With r2SCAN, we obtain for Sc6InP2S3 in C2/m a reflectivity at 450 nm of 34 %, a reflectivity at 550 nm of 39 %, a reflectivity at 633 nm of 44 % and a reflectivity at 650 nm of 44 %.